formula	system	functional	remark	result
C-type Y₂O₃	complex of substitutional nitrogen on the oxygen site and substitutional fluorine on the oxygen site, charge +1, spin 1/2, about C1 symmetry, nucleus: O with 4 Y at 2.21 to 2.34 Å, 4.64 Å from the atom with the most spin	r2SCAN on HSE06 geometries	in a test radical the isotropic part was over 25% off the all-electron value	¹⁷O A_iso -6.69 MHz; ¹⁷O anisotropic HFCC A_aniso (A∥ = A_iso + 2A_aniso) -3.13 MHz
amorphous In2O3	O atom (bonded to 3 In; 3.61 Å from the defect) at two interstitial H from a split H2 (charge 0; as one H on metal and a hydroxyl; the metals nearest to either H are In at 1.9 Å, In at 2.1 Å, In at 2.6 Å, In at 2.6 Å and In at 3.1 Å)	HSE06 on r2SCAN geometries	such values missed their lab check; a learned potential made the glass; includes a lasting rearrangement of the glass	electric quadrupole coupling constant C_Q of the O-17 nucleus 2.62 MHz
decomposition of SiHCl₃* to SiHCl₂* + Cl* over Co/Si-terminated CoSi(100) in the presence of coadsorbed PF₃ (4.3 nm⁻²)	surface cell area 1.17 nm²	harmonic transition-state theory on rev-vdW-DF2	this method missed its lab check on clean surfaces' barriers; the saddle has no imaginary mode on a rigid slab; an earlier saddle may be higher	log10 of the reverse reaction rate per site in s⁻¹ at unit coverages and 300 °C -3.6; log10(s_r) at 300 °C, with s_r the reactive sticking coefficient without blocking by the layer -11.8
interstitial N at the coincidence interface of C54 TiSi2(001) with N-terminated wurtzite AlN(000-1)	one solute atom per 0.79 nm², matched at 4:9 surface cells, rotated by 0.1°, AlN strained by 2.5% and 1.9%, with a the shortest axis and c the longest	DFT (PBEsol)	the same calculation in r2SCAN missed its lab check; an idealized interface, with no sites tried inside the AlN; on the faces it's nearly two separate defects; the fracture surfaces are metastable; may depend strongly on the coverage; the conductor would break within itself first; includes a transfer of charge that parted faces wouldn't have	Rice-Wang strengthening energy per solute atom (positive = strengthening, negative = embrittling), solute remaining on the AlN surface 0.92 eV
shorted FeCAP made of (001)-oriented Pca21 Hf₀.₅Zr₀.₅O₂ and (111)-oriented, titanium-terminated TiN electrodes	8 cation planes thick, ordered alloy, rock-salt TiN strained to fit the film, abrupt single-domain model, polarization counted from cubic fluorite, polarized from bottom to top, with one added H atom between cation planes 1 and 2 from the bottom, one per 79 Å², neutral cell, planes counted from the interface that the polarization points away from	r2SCAN+rVV10	not checked against measurements; the defect may be spread over several sites; the film became distorted at an interface	DOS at the Fermi level in cation layer 7 0.060 per eV per cation; DOS at the Fermi level in cation layer 8 0.33 per eV per cation
reaction RhCp(CO)2* + O* → Rh(CO)2* + cyclo[CH(O)CHCHCHCH]* on Rh(111)	-	harmonic transition-state theory on rev-vdW-DF2	this method missed its lab check on barriers; a ligand is bound by another atom than usual; only an estimate, as no saddle converged	log10 of the reverse reaction rate per site in s⁻¹ at unit coverages and 300 °C -1.1
single vanadium adatom on the fluorine-terminated (111) surface of silicon (one fluorine atom per top-layer atom)	-	r2SCAN+rVV10	this method missed its lab check on barriers; may depend on the cell and k-mesh; assumes that the spin changes freely along the path; an idealized termination	E_a for hopping along the fast-diffusion direction 0.148 eV
ferroelectric orthorhombic HfO₂	complex of the oxygen self-interstitial and the oxygen self-interstitial, q = -1, S = 1/2, approximately C1 symmetry	r2SCAN on HSE06 geometries	this charge is never the stable one; the electron may be partly the host's own	total hafnium spin population -0.01 electrons; total oxygen spin population 1.01 electrons
clean Cu(110) single-crystal surface	ordered monolayer of the carboxylic acid C19H38O2 (R-COOH → RCOO* + ½ H2, R = octadecyl), surface density 3.72 molecules per nm², 1 in each cell	BEEF-vdW on rev-vdW-DF2 geometries	this kind of calculation missed its lab check; such changes were mostly too negative; a thicker slab binds a little more weakly	ΔΦ -0.14 eV
2H-AlN	substitutional silver on the aluminum site, net magnetization 1 μB (q = -1), 0 μB (q = -2)	HISS	such barriers missed their lab check, and real ones can be far lower	Marcus barrier for hole capture in charge state -2 1.44 eV
a-Al₂O₃ with OH coverage of 7.2 nm⁻²	C atom (bonded to 2 H and 2 C) of intact adsorbed (3-aminopropyl)triethoxysilane, at a coverage of 0.45/nm²	r2SCAN+rVV10	one small patch, and a learned potential made the glass; the surface is metastable, as it has a lower form	C-H bond distance 1.09 Å; shortest C–C bond 1.52 Å; max. C-C bond distance 1.54 Å; vertical position with respect to the top non-H surface atom prior to adsorption 0.7 Å
amorphous In-Ga oxide (In:Ga = 1:2)	O atom (bonded to 3 In and 1 Ga; 3.72 Å from the defect) at an O vacancy holding one H (charge +1; as H on metal; the missing O was bonded to 3 Ga; nearest metals Ga at 1.9 Å, Ga at 2.3 Å, Ga at 2.7 Å, Ga at 2.9 Å and Ga at 2.9 Å)	HSE06 on r2SCAN geometries	such values missed their lab check; a learned potential made the glass; the sign means little, as η is near 1	electric quadrupole coupling constant C_Q of the O-17 nucleus 1.86 MHz